First-principles data

r2SCAN run on AlOY₃ in Pm3̄m, cubic finished: shear modulus = 54.5 GPa, Young's modulus = 136 GPa, Poisson ratio = 0.25, density = 4.89 g/cm³, hydrostatic bulk modulus = 89.3 GPa, universal anisotropy index = 0.00